Simulation summary

gaseous InH2(NH3), name: amminedihydridoindium by ωB97M-V//ωB97X-D3(BJ) -> In 5p character of the excess-electron orbital in the fragmented anion 51 %, In 5s character of the excess-electron orbital in the fragmented anion 27 %, H 1s character of the excess-electron orbital in the fragmented anion 19 %, root-mean-square radius of the orbital occupied by the excess electron in the dissociated anion 2.1 Å
gaseous In(OH2), name: aquaindium by ωB97M-V//ωB97X-D3(BJ) -> In 5p character of the excess-electron orbital in the fragmented anion 99 %, root-mean-square radius of the orbital occupied by the excess electron in the dissociated anion 2.6 Å